Computed values

crystal  case  functional  remark  result
RuAl(110) (clean surface)  C atom (bonded to O and Co; one of 3 alike) of intact adsorbed dicobalt hexacarbonyl tert-butylacetylene, adsorbed at an areal density of 1.00/nm²  PBEsol ΔSCF on r2SCAN+rVV10 geometries  its lab check passed, but had no case like this; at best metastable, as a reacted form is lower  core-level C 1s binding energy (from the Fermi level, calibrated to one measured line) 286.39 eV
dried amorphous SiO2 surface with strained, exposed Si and a free OH density of 1.4 nm⁻²  C atom (bonded to H and 2 C; one of 3 alike) of intact adsorbed pyridine, adsorbed at an areal density of 0.69/nm²  r2SCAN ΔSCF on r2SCAN+rVV10 geometries  its lab check passed, but had no case like this; one small patch, and a learned potential made the glass; the surface is metastable, as it has a lower form; less sure, as electrons probably drifted into a level that the hole pulls down  core-level C 1s binding energy (from the vacuum level of the adsorbate-free surface, calibrated to one measured line) 291.99 eV
clean (010) face of orthorhombic NiSi (Pnma, shortest axis b)  C atom (in C4F6, which has no bond to the surface; bonded to 2 F and 2 C; one of 2 alike) of reacted octafluorocyclobutane (split into C4F6 (with no bond to the surface) and 2 × F (on Si)), adsorbed at an areal density of 0.89/nm²  RPBE ΔSCF on r2SCAN+rVV10 geometries  its lab check passed, but had no case like this; the thin slab distorts; the surface is metastable, as it has a lower form; other products may be lower; a charge-transfer final state, so the main line may lie higher  core-level C 1s binding energy (from the Fermi level, calibrated to one measured line) 290.25 eV
hydroxylated α-Al2O3(0001), with 15.3 bridging OH per nm²  C atom (bonded to H, O and 2 C; C-O 1.43 Å, C-C 1.52 Å; one of 3 alike) of intact adsorbed Ti(OiPr)4, coverage 0.73 per nm²  HSE06 ΔSCF on r2SCAN+rVV10 geometries  its lab check passed, but had no case like this  core-level C 1s binding energy (from the vacuum level of the adsorbate-free surface, calibrated to one measured line) 290.95 eV
Ru(0001) with a quarter monolayer of atomic oxygen adsorbed at hcp hollows in a (2×2) arrangement  C atom (bonded to 2 C and S) of intact adsorbed PhSH, adsorbed at an areal density of 0.99/nm²  r2SCAN ΔSCF on r2SCAN+rVV10 geometries  its lab check passed, but had no case like this; at best metastable, as a reacted form is lower  core-level C 1s binding energy (from the Fermi level, calibrated to one measured line) 284.75 eV
CoSi2(111) (bare, Si-Co-Si termination)  C atom (in C2H5Zn; bonded to 3 H and C) of reacted ZnEt2 (split into C2H5Zn (on Co and Si) and C2H5 (on Si)), adsorbed at an areal density of 0.91/nm²  RPBE ΔSCF on r2SCAN+rVV10 geometries  its lab check passed, but had no case like this; other products may be lower  core-level C 1s binding energy (from the Fermi level, calibrated to one measured line) 283.84 eV
a-InGaZnO4 functionalized with OH at 6.9 groups/nm²  C atom (in CH3; bonded to 3 H, and to Ga of the surface) of reacted GaMe3 (split into C2H6Ga (on O) and CH3 (on Ga)), adsorbed at an areal density of 0.86/nm²  HSE06 ΔSCF on r2SCAN+rVV10 geometries  its lab check passed, but had no case like this; one small patch, and a learned potential made the glass; the surface is metastable, as it has a lower form; other products may be lower  core-level C 1s binding energy (from the vacuum level of the adsorbate-free surface, calibrated to one measured line) 288.40 eV
bare (110)-oriented molybdenum surface  C atom (bonded to 3 H and N; 2.8 Å above the adsorbate-free surface's top heavy atom; one of 4 alike) of intact adsorbed Sn(NMe2)4, adsorbed at an areal density of 0.89/nm²  RPBE ΔSCF on r2SCAN+rVV10 geometries  its lab check passed, but had no case like this; at best metastable, as a reacted form is lower  core-level C 1s binding energy (from the Fermi level, calibrated to one measured line) 285.27 eV
NiAl(110) (clean surface)  C atom (bonded to 3 H and C) of intact adsorbed HNEtMe, adsorbed at an areal density of 1.08/nm²  r2SCAN ΔSCF on r2SCAN+rVV10 geometries  its lab check passed, but had no case like this; the hole is probably overscreened in this small cell; a charge-transfer final state, so the main line may lie higher  core-level C 1s binding energy (from the Fermi level, calibrated to one measured line) 286.05 eV
bare monoclinic HfO2(-111)  C atom (bonded to 3 H and Ga; C-Ga 1.96 Å) of intact adsorbed GaMe3, coverage 0.76 per nm²  HSE06 ΔSCF on r2SCAN+rVV10 geometries  its lab check passed, but had no case like this  core-level C 1s binding energy (from the vacuum level of the adsorbate-free surface, calibrated to one measured line) 288.37 eV
bare (0001)-oriented cobalt surface  C atom (in C5MoO5; bonded to O and Mo, and to Co of the surface) of reacted Mo(CO)6 (split into C5MoO5 (on Co) and CO (on Co)), adsorbed at an areal density of 1.19/nm²  RPBE ΔSCF on r2SCAN+rVV10 geometries  its lab check passed, but had no case like this; other products may be lower  core-level C 1s binding energy (from the Fermi level, calibrated to one measured line) 285.48 eV
gaseous (tert-butylimido)tris(diethylamido)tantalum (Ta(NtBu)(NEt2)3)  C atom (bonded to N and 3 C), isolated molecule  HSE06 ΔSCF on r2SCAN+rVV10 geometries  its lab check passed, but lacked some of these elements  core-level C 1s binding energy (from the vacuum level, calibrated to one measured line) 290.89 eV; core-level C 1s binding-energy shift (relative to C bonded to 4 H in gaseous CH4) 0.05 eV
hydroxyl-terminated wurtzite ZnO(0001) with bridging OH at a surface density of 5.6 nm⁻²  C atom (in C2H5O; bonded to 3 H and C) of reacted EtOH (split into C2H5O (on Zn) and H (on O)), adsorbed at an areal density of 0.92/nm²  r2SCAN ΔSCF on r2SCAN+rVV10 geometries  the slab has an unscreened polarization field; the slab's own field lowers the top's lines by roughly 0.2 eV against the substrate's; other products may be lower  core-level C 1s binding energy (from the vacuum level of the adsorbate-free surface, calibrated to one measured line) 288.25 eV
adsorbate-free cubic-phase TaN(100) with structural distortion  C atom (in C3H10NSi; bonded to 3 H and Si; one of 2 alike) of reacted SiMe3(NHSiMe3) (split into C3H10NSi (on Ta) and C3H9Si (on Ta)), adsorbed at an areal density of 0.65/nm²  RPBE ΔSCF on r2SCAN+rVV10 geometries  its lab check passed, but had no case like this; the thin slab distorts; the surface is metastable, as it has a lower form; the slab is probably too thin, so it may be 0.4 eV off; other products may be lower; the hole is probably overscreened in this small cell; a charge-transfer final state, so the main line may lie higher  core-level C 1s binding energy (from the Fermi level, calibrated to one measured line) 285.20 eV
bare (111)-oriented rhodium surface  C atom (bonded to 3 H and N; one of 8 alike) of intact adsorbed Zr(NMe2)4, adsorbed at an areal density of 1.01/nm²  RPBE ΔSCF on r2SCAN+rVV10 geometries  its lab check passed, but had no case like this  core-level C 1s binding energy (from the Fermi level, calibrated to one measured line) 285.33 eV
gaseous bis(acetylacetonato)tin (Sn(acac)2)  C atom (bonded to H and 2 C; one of 2 alike), free molecule  r2SCAN ΔSCF on r2SCAN+rVV10 geometries  -  core-level C 1s binding energy (from the vacuum level, calibrated to one measured line) 289.57 eV; core-level C 1s binding-energy shift (relative to C bonded to 4 H in gaseous CH4) -1.27 eV; initial-state part of the C 1s shift (relative to C bonded to 4 H in gaseous CH4) 0.25 eV; final-state (screening) part of the C 1s shift (relative to C bonded to 4 H in gaseous CH4) -1.52 eV
bare (110)-oriented tungsten surface  C atom (in C8H22MoN4; bonded to 3 H and N; one of 5 alike) of reacted Mo(NMe2)4 (split into C8H22MoN4 (on W) and 2 × H (on W)), adsorbed at an areal density of 0.88/nm²  RPBE ΔSCF on r2SCAN+rVV10 geometries  its lab check passed, but had no case like this; other products may be lower  core-level C 1s binding energy (from the Fermi level, calibrated to one measured line) 285.15 eV